Simulation summary

compound & space group & system & theory & median mean free path Λ of thermal energy carriers [nm] & median group speed of heat-conducting phonon modes [km/s] & median τ of heat-carrying phonons [ps] \\
\hline
SrTaF7 & P21/m & at 300 K & DFT (r2SCAN) & 3.3 & 1.9 & 1.8 \\